Calculated properties

At the RS-DDH level, a neutral aluminum-on-arsenic antisite (site 4 of 5) in Ga₂Al₂BAs₅ (space group Cm) (cell size N_atoms = 30) (remark: doubtful: the step to a band edge, which was taken from another method's bands, may not hold here) shows a theoretical HOMO-LUMO gap of 0.000 eV.
At the GGA-PBEsol level, In substituting for Ta in TaAs (space group I41md) (1 in 18) shows a theoretical HOMO-LUMO gap of 0.000 eV.
According to HSE06 hybrid DFT, a lithium substitutional in 2H-Ge (with 3.12% lithium) has a theoretical HOMO-LUMO gap of 0.000 eV.
At the HSE06 hybrid DFT level, a neutral ruthenium interstitial in Ru₃Te₈ (space group R3̄) (cell size N_atoms = 33) shows a theoretical HOMO-LUMO gap of 0.000 eV.
According to HSE06+D3(BJ), antimony substituting for selenium (4-fold site) in Te₃Se₄ (space group C2/m) (on 1 of 20 sublattice sites) has a theoretical HOMO-LUMO gap of 0.000 eV.
At the DFT-LDA level, magnesium substituting for indium in rock salt InN (with 6.25% magnesium) shows a theoretical HOMO-LUMO gap of 0.000 eV.
According to GAM, chalcopyrite CdSnAs₂ has a theoretical HOMO-LUMO gap of 0.016 eV.
According to DSH, selenium substituting for nitrogen (site 1 of 4) in Hf₃N₂O₃ (space group Cm) (on 1 of 8 sublattice sites) has a theoretical HOMO-LUMO gap of 1.756 eV, a total magnetic moment per cell of 1 μB and a largest atomic spin magnetic moment of 0.167 μB.
At the CAM-B3LYP level, yttrium substituting for magnesium in layered hexagonal MgMoN₂ (on 1 of 8 sublattice sites) shows a theoretical HOMO-LUMO gap of 0.000 eV.
At the mBEEF level, Ti substituting for Sc in ScAl3C3 (space group P63/mmc) (1 in 6) shows a theoretical HOMO-LUMO gap of 0.000 eV.
At the r²SCAN+rVV10 level, a neutral As vacancy in NaNiAsO4 (space group P-1) (42-atom cell) shows a theoretical HOMO-LUMO gap of 0.859 eV.
At the GGA-PBEsol level, a neutral oxygen vacancy (next to 1 Ni and 2 Ti) in NiTi₂O₅ (space group Cmcm) (cell size N_atoms = 48) shows a theoretical HOMO-LUMO gap of 0.000 eV.
At the r2SCAN meta-GGA level, a neutral molybdenum-on-gallium antisite in MoGaO₄ (space group I4₁md) (cell size N_atoms = 36) shows a theoretical HOMO-LUMO gap of 0.000 eV.
At the r2SCAN meta-GGA level, Sb substituting for Bi in In2PBi (space group I-42d) (1 in 8) (remark: doubtful: the k-points may have missed a band edge, or a crossing of bands) shows a theoretical HOMO-LUMO gap of 0.019 eV.
At the r²SCAN+D3(BJ) level, a neutral phosphorus vacancy (site 5 of 7) in Ga₄B₃P₇ (space group Cm) (cell size N_atoms = 42) shows a theoretical HOMO-LUMO gap of 0.132 eV.
At the HSE06 hybrid DFT level, PbSn2S3 (space group P-3m1) shows a theoretical HOMO-LUMO gap of 0.157 eV.
At the HSE06 hybrid DFT level, antimony substituting for cadmium (site 2 of 2) in AgCd₂InS₄ (space group Cm) (on 1 of 8 sublattice sites) shows a theoretical HOMO-LUMO gap of 0.000 eV.
At the HSE06 hybrid DFT level, magnesium substituting for lithium (site 2 of 2) in Föppl-structure LiO (on 1 of 16 sublattice sites) shows a theoretical HOMO-LUMO gap of 0.281 eV, a total magnetic moment per cell of 1 μB and a largest atomic spin magnetic moment of 0.137 μB.
According to HSE06 hybrid DFT, a neutral sulfur-on-antimony antisite (site 2 of 2) in a sheet of Sb₂S₃ (cell size N_atoms = 30) (remark: doubtful: a missing or small moment may come from starting with too little spin, or none) has a theoretical HOMO-LUMO gap of 0.000 eV.
At the GGA-PBEsol level, ordered Cd₀.₂₅Hg₀.₇₅Te (space group P4̄m2) shows a theoretical HOMO-LUMO gap of 0.000 eV.
According to optB88-vdW, CdO (space group Pmmn) has a theoretical HOMO-LUMO gap of 0.000 eV.
According to r2SCAN meta-GGA, CaNi4O8 (space group R-3m) has a theoretical HOMO-LUMO gap of 0.117 eV.
According to r²SCAN+D3(BJ)-ATM, bismuth substituting for tin in cubic antiperovskite Ca₃SnO (on 1 of 8 sublattice sites) has a theoretical HOMO-LUMO gap of 0.000 eV.
According to GGA-PBEsol, a neutral sulfur-on-tin antisite in ZrSnS₂Se₂ (space group Cm) (cell size N_atoms = 24) has a theoretical HOMO-LUMO gap of 0.000 eV.